Crystal & Symmetry & Method & Zero-frequency electronic refractive index & ε$_∞$ & Index of refraction n for 589 nm light & Long-wavelength Δn & Optical birefringence at 589 nm & Photon energy at which the direct absorption coefficient reaches 1 μm⁻¹ [eV] \\
\hline
SrAg$_2$GeSe$_2$S$_2$ & C2 & r²SCAN shifted to the HSE06 gap & 2.54 & 6.43 & 2.75 & 0.190 & 0.274 & 2.44 \\